First-principles data

With r2SCAN+rVV10 with HSE06 band edges, we obtain for P-31m Ta2N(0001) on P63/mmc GaS(0001) (remark: this method failed a lab check: a barrier's change between two metals on one substrate) an n-SBH of 1.49 eV and a p-SBH of 0.79 eV.
With r2SCAN+rVV10 with HSE06 band edges, we obtain for Pmmn Cu3Sn(100) on R3m InGaZnO4(11-20) (remark: this method failed a lab check: a barrier's change between two metals on one substrate) an n-SBH of 0.28 eV and a p-SBH of 2.71 eV.
With r2SCAN with HSE06 band edges, we obtain for a tantalum nitride/boron phosphide (110) Schottky junction (remark: this method failed a lab check: a barrier's change between two contacts on one III–V crystal; this method failed a lab check: a barrier's change between two nitrides or other such compounds on Si or Ge) an n-SBH of 1.58 eV and a p-SBH of 0.37 eV.
With r2SCAN+rVV10 with HSE06 band edges, we obtain for Si3Ge(112) (P-4m2) [diamond structure (110)] with a molybdenum(110) (Im-3m) overlayer (remark: this method failed a lab check: a barrier's change between two metals on one substrate) an n-SBH of 0.32 eV and a p-SBH of 0.50 eV.
With r2SCAN with hybrid band edges, we obtain for the indium phosphide/a-Hf0.9Si0.1O2 interface (remark: a learned potential made the glass; this method failed its lab check) a conduction-band offset ΔE_c (barrier for electrons) of 2.869 eV and a valence-band offset ΔE_v (barrier for holes) of 2.281 eV.
With r2SCAN+rVV10 with HSE06 band edges, we obtain for the wurtzite-structured beryllium oxide (10−10)/barium(110) interface an n-SBH of 3.55 eV.
Calculations on the antifluorite-structured sodium oxide (111)/gold(111) interface with r2SCAN+rVV10 with HSE06 band edges yield an n-SBH of 2.58 eV.
With r2SCAN+rVV10 with HSE06 band edges, we obtain for the silicon carbide (11−20) (4H type)/ruthenium aluminide (110) interface an n-SBH of 1.71 eV.